First-principles data

GGA-PBE run on cobalt monoboride (P213, cubic) finished: net magnetic moment μ = 0.0 μB/atom
GGA-PBE run on KAlS2 (C2/c) finished: net magnetic moment μ = 0.0 μB/atom
r2SCAN+rVV10 run on TlY(CN2)2 (P-3m1, trigonal) finished: net magnetic moment μ = 0.0 μB/atom
r2SCAN+rVV10 run on InAlS2 (I4/mcm, tetragonal) finished: net magnetic moment μ = 0.0 μB/atom